Computed values

Sc3Fe2Si3 [Cmcm] | DFT (r2SCAN) | resistivity × MFP, worst axis 173 ×10⁻¹⁶ Ω m²
Zr2Ru4Ga3 [C2/m] | DFT (r2SCAN) | resistivity × MFP, worst axis 54.9 ×10⁻¹⁶ Ω m² | degree of transport spin polarisation 17 %
Sc3MgN [Pm] | DFT (r2SCAN) | resistivity × MFP, worst axis 81.2 ×10⁻¹⁶ Ω m² | degree of transport spin polarisation -41 %
Ti6Co5Rh [Immm, orthorhombic] | DFT (r2SCAN) | resistivity × MFP, worst axis 14.5 ×10⁻¹⁶ Ω m² | degree of transport spin polarisation 30 %
SmNi2Si2 [I4/mmm, tetragonal] | DFT (r2SCAN) | resistivity × MFP, worst axis 11.9 ×10⁻¹⁶ Ω m²
Hf3Cu4Sn2 [P-62m, hexagonal] | DFT (r2SCAN) | resistivity × MFP, worst axis 43.9 ×10⁻¹⁶ Ω m²
PdGa12Al6 [R-3, rhombohedral] | DFT (r2SCAN) | resistivity × MFP, worst axis 17.0 ×10⁻¹⁶ Ω m²
Cu2NiSnS4 [C2, monoclinic] | DFT (r2SCAN) | resistivity × MFP, worst axis 624 ×10⁻¹⁶ Ω m²
Sr2PdIn2Sn4 [I4/mmm, tetragonal] | DFT (r2SCAN) | resistivity × MFP, worst axis 25.3 ×10⁻¹⁶ Ω m²
Sr2AuSi [P2_1/m, monoclinic] | DFT (r2SCAN) | resistivity × MFP, worst axis 53.3 ×10⁻¹⁶ Ω m²
Sr3Pt2Bi3 [Cmcm, orthorhombic] | r2SCAN+rVV10 | resistivity × MFP, worst axis 58.2 ×10⁻¹⁶ Ω m²
Y3Mg3Ir2Zn [P-62m, hexagonal] | DFT (r2SCAN) | resistivity × MFP, worst axis 31.9 ×10⁻¹⁶ Ω m²
Ni2RhSe6 [C2/m, monoclinic] | r2SCAN+rVV10 | resistivity × MFP, worst axis 42.6 ×10⁻¹⁶ Ω m²
Nb2MnRu [P4/mmm] | DFT (r2SCAN) | resistivity × MFP, worst axis 17.7 ×10⁻¹⁶ Ω m²
Rh3IrPt2 [P4/mmm, tetragonal] | DFT (r2SCAN) | resistivity × MFP, worst axis 11.1 ×10⁻¹⁶ Ω m²
Tl3AmS3 [P2_1/m, monoclinic] | r2SCAN+rVV10 | resistivity × MFP, worst axis 458 ×10⁻¹⁶ Ω m² | degree of transport spin polarisation 100 %